When an In vacancy defect paired with a Zr dopant on an In site in bixbyite In2O3 (space group Ia-3, #206) (S = 1/2 center of charge -1 and roughly C1 symmetry, on one In site coordinated by 6 O at 2.18 Å on average and another by 6 O at 2.19 Å on average) is calculated with DD-PBE0 on HSE06 geometries (remark: this charge is never the stable one), the total indium spin population is -0.02 electrons, the total oxygen spin population is 1.02 electrons and the total zirconium spin population is 0.00 electrons.